{"formula": "B hopping along Ge(for Si⁰)-Si³⁺-O at a Si(110)/SiO2 interface, model E (entry 1: Si-Si 2.34 Å, Si-O-Si 115°) at -3.0% strain with charge +1", "xc": "HSE06 (CP2K, on a learned potential's structure)", "ΔE of the hop [eV]": -0.424, "energy barrier for the hop [eV]": 1.11}
{"formula": "O-covered Ru(0001) prepared by dosing 7 L of O2 at 400 K", "xc": "kinetic Monte Carlo on r2SCAN (our DFT code, runs: 128)", "oxygen coverage [ML]": 0.18}
{"formula": "Sn_Si in the film at the a-Ti0.50Si0.50/Si interface (sample 23, site 3, neighbors: 5 Ti, 2 Si)", "xc": "HSE06 with spin–orbit coupling", "bulk-to-site segregation energy [eV]": -0.384, "ΔΦBn [eV]": -0.0683}
{"formula": "Σ3(111) molybdenum boundary with one O atom inserted in cavity 1 and another in cavity 3", "xc": "PET-MAD (a learned potential)", "GB segregation energy E_seg per defect [eV]": -2.34, "grain-boundary energy γGB [J/m^2]": -2.56, "GB expansion eGB [angstrom]": 0.934}
{"formula": "O2 on Pd(111), with oxygen at 1/2 ML", "xc": "PET-MAD (a learned potential)", "activation energy for O2 dissociation [eV]": 0.17, "dissociative ΔE_ads of O2 [eV]": -1.13}
{"formula": "Tl hopping along Si¹⁺-O-Si⁴⁺ at a Si(110)/SiO2 interface, model A (across 33: Si-O-Si 160°) at -3.8% strain", "xc": "r2SCAN (VASP, on a learned potential's structure, mesh: 2, spin orbit: False)", "energy of formation relative to the atom in the silicon crystal [eV]": 0.687, "ΔE of the hop [eV]": 3.69}
{"formula": "sample 13 of Si0.5Ge0.5 contacted by amorphous Ti0.50(Si,Ge)0.50 with the Si atom at site 2 of plane 4 (adjacent to 2 Ge and 2 Si) replaced by Se", "xc": "PET-MAD (a learned potential, unrelaxed)", "bulk-to-site segregation energy [eV]": -0.633}
{"formula": "a Σ5(210) grain boundary in Cu with O in hole 1, in a 2-fold cell", "xc": "PET-MAD (a learned potential)", "GB segregation energy E_seg per defect [eV]": -1.09, "grain-boundary energy γGB [J/m^2]": 0.361, "GB expansion eGB [angstrom]": 0.512}
{"formula": "O hopping along CH2(for O)-Si⁴⁺-SiH2(for O) at a Si(001)/SiO2 interface, model B (around 30: Si-O-Si 153° and 157°) at -1.5% strain", "xc": "DFT-HSE06", "ΔE of the hop [eV]": -1.87, "energy barrier for the hop [eV]": 3.59}
{"formula": "Rh Σ11(113) grain boundary with P at interstitial site 1", "xc": "r2SCAN (our DFT code, relaxing)", "GB segregation energy E_seg per defect [eV]": -0.971, "grain-boundary energy γGB [J/m^2]": -0.808, "GB expansion eGB [angstrom]": 0.918, "specific resistance [fΩ m²]": 0.5141}
{"formula": "Bi making the Si(0)-Si(+3)-O diffusion jump at the (001)-oriented Si/SiO2 boundary subjected to -1.5% strain (structural model A, entry no. 1: 2.39 Å Si-Si bond, 118° Si-O-Si angle)", "xc": "PET-MAD (a learned potential)", "ΔE of the hop [eV]": -0.369, "energy barrier for the hop [eV]": 0.534}
{"formula": "Mo Σ3(112) GB + C (interstitial, site 1)", "xc": "DFT-r2SCAN", "GB segregation energy E_seg per defect [eV]": -1.54, "grain-boundary energy γGB [J/m^2]": -1.35, "GB expansion eGB [angstrom]": 0.482, "specific resistance [fΩ m²]": 1.048}
{"formula": "Si⁰–Si³⁺–O pathway for silicon migration in model A of the Si(110)–SiO2 interface (case 8: r_Si–Si = 2.34 Å, θ_Si–O–Si = 134°)", "xc": "DFT-HSE06", "energy of formation relative to the atom in the silicon crystal [eV]": 4.12, "ΔE of the hop [eV]": -0.680, "energy barrier for the hop [eV]": 0.918}
{"formula": "single S hop via Si⁰-Si²⁺-O (Si(001)/SiO2 interface, model A, entry #55, r(Si-Si) = 2.37 Å, θ(Si-O-Si) = 148°)", "xc": "DFT-HSE06", "ΔE of the hop [eV]": 2.69, "energy barrier for the hop [eV]": 3.95}
{"formula": "carbon migrating along a path of two O-substituting CH2 units joined by Si⁴⁺ at the interface between (110) silicon and SiO2 (model D, around site 25, with Si–O–Si angles of 141° and 127°)", "xc": "r2SCAN (CP2K, on a learned potential's structure)", "ΔE of the hop [eV]": 0.912, "energy barrier for the hop [eV]": 4.08}
{"formula": "C hopping along O-Si⁴⁺-O at a Si(001)/SiO2 interface, model B (around 32: Si-O-Si 157° and 152°) at +4.0% strain", "xc": "HSE06 (VASP, on relaxed structures)", "energy of formation relative to the atom in the silicon crystal [eV]": 3.73, "ΔE of the hop [eV]": 0.478}
{"formula": "O adsorbed on monolayer Re on W/Mo(110) under +6% strain", "xc": "PET-MAD (a learned potential)", "O chemisorption energy at 1/4 ML [eV]": -4.62, "differential O adsorption energy from 1/4 to 1/2 ML [eV]": -4.05, "E_ads(O) from 1/2 to 1 ML [eV]": -3.61, "ν(O–surface) at 1/4 ML coverage [cm-1]": 390}
{"formula": "C for Ge in the film (site 1, with 3 Ge and 1 Si as neighbours) at a contact of amorphous Ti0.50(Si,Ge)0.50 on Si0.5Ge0.5, sample 17", "xc": "a tunnelling model on HSE06 with spin–orbit coupling", "log10(contact resistivity in ohm-cm²)": -8.99}
{"formula": "oxygen adsorbed on a single atomic layer of aluminum on hafnium (0001)", "xc": "PET-MAD (a learned potential)", "O chemisorption energy at 1/4 ML [eV]": -5.61, "differential O adsorption energy from 1/4 to 1/2 ML [eV]": -5.76, "E_ads(O) from 1/2 to 1 ML [eV]": -5.99, "ν(O–surface) at 1/4 ML coverage [cm-1]": 247}
{"formula": "P migration along the Si⁰–Si³⁺–S path (S substituting for O) at the Si(110)/SiO2 interface (model A, entry 43, Si–Si bond length 2.37 Å, Si–O–Si bond angle 145°) under +5.0% strain", "xc": "PET-MAD (a learned potential)", "ΔE of the hop [eV]": 1.29, "energy barrier for the hop [eV]": 1.46}
{"formula": "Ru (11-23) grain boundary with O segregated to interstitial sites 2 and 3", "xc": "PET-MAD (a learned potential)", "GB segregation energy E_seg per defect [eV]": -1.78, "grain-boundary energy γGB [J/m^2]": -0.436, "GB expansion eGB [angstrom]": 0.704}
{"formula": "(10-13) grain boundary in Ru, second form, with O for its roomy atom and S for its tight atom", "xc": "PET-MAD (a learned potential)", "GB segregation energy E_seg per defect [eV]": -0.764, "grain-boundary energy γGB [J/m^2]": -0.182, "GB expansion eGB [angstrom]": 1.24}
{"formula": "substitutional C on Si site 1 of plane 3, with 4 Si nearest neighbors, in sample 3 of an amorphous Ni0.50Si0.50 contact to Si", "xc": "a tunnelling model on r2SCAN (VASP, relaxed)", "log10(contact resistivity in ohm-cm²)": -8.79}
{"formula": "a Σ11(113) grain boundary in Cu with C in hole 1 and C in hole 3, in a 3-fold cell", "xc": "PET-MAD (a learned potential)", "GB segregation energy E_seg per defect [eV]": -0.527, "grain-boundary energy γGB [J/m^2]": -0.188, "GB expansion eGB [angstrom]": 0.522}
{"formula": "(11-23) grain boundary in Ru with interstitial S at site 2 and substitutional S at the tight site", "xc": "LDA (SIESTA, unrelaxed, minimal basis)", "specific resistance [fΩ m²]": 0.6325}
{"formula": "H hopping along O-Sc(for Si⁴⁺)-O in amorphous SiO2, model A (around 12: Si-O-Si 123° and 154°) at +5.0% strain", "xc": "HSE06 (CP2K, on relaxed structures, test path: True)", "ΔE of the hop [eV]": 0.582, "energy barrier for the hop [eV]": 0.851}
{"formula": "O2 on Os(0001) at -3% strain, with oxygen at 1/2 ML", "xc": "BEEF-vdW (Quantum ESPRESSO)", "remark": "may be unconverged", "work function prior to adsorption of O2 [eV]": 6.08}
{"formula": "Ir Σ5(210) grain boundary with S at interstitial site 1", "xc": "DFT-r2SCAN", "GB segregation energy E_seg per defect [eV]": -1.68, "grain-boundary energy γGB [J/m^2]": -0.00791, "GB expansion eGB [angstrom]": 0.963, "specific resistance [fΩ m²]": 0.8518}
{"formula": "atomic oxygen on the Ru monolayer supported on Re(0001) at a strain of +1.5%", "xc": "PET-MAD (a learned potential)", "O chemisorption energy at 1/4 ML [eV]": -3.73, "differential O adsorption energy from 1/4 to 1/2 ML [eV]": -3.42, "E_ads(O) from 1/2 to 1 ML [eV]": -2.50, "ν(O–surface) at 1/4 ML coverage [cm-1]": 474}
{"formula": "Sb_Si defect with 1 Ti and 4 Si in its coordination shell at site 5 in plane 1 of the Si/a-Ti0.50Si0.50 junction (wide sample 6)", "xc": "a tunnelling model on HSE06 with spin–orbit coupling", "log10(contact resistivity in ohm-cm²)": -9.07}
{"formula": "C migration along the NH–Si⁴⁺–O path (NH replacing O) at the Si(001)/SiO2 interface (model A, around site 8, Si–O–Si angles of 134° and 125°)", "xc": "PET-MAD (a learned potential)", "ΔE of the hop [eV]": 0.716, "energy barrier for the hop [eV]": 2.66}
{"formula": "germanium diffusion via O–Si⁴⁺–O around site 28 in SiO2/Si(110) interface model D (∠Si–O–Si = 158° and 135°)", "xc": "DFT-HSE06", "energy of formation relative to the atom in the silicon crystal [eV]": 4.59, "ΔE of the hop [eV]": -0.729, "energy barrier for the hop [eV]": 0.274}